{"formula": "Cs₂AgPdCl₅", "sg": "P4/mmm", "xc": "r2SCAN", "atomic volume [Å³ per atom]": 30.0}
{"formula": "Zr₂NiIn₈", "sg": "P4/mmm", "xc": "r2SCAN", "shear modulus μ [GPa]": 26.4, "Young's modulus (Y) [GPa]": 72}